Calculated properties

cubic calcium fluoride; HSE; computed band gap 9.39 eV; vs measured: band gap = 12.2 eV (fluorite, low temperature)
Ge₃Pb₃C₂ (space group R3m); MACE-MPA-0 (machine-learned potential); G_Hill 12.18 GPa; VRH-averaged elastic modulus E 33.25 GPa; C11 72.23 GPa; C12 36.44 GPa; C13 23.81 GPa; C33 60.17 GPa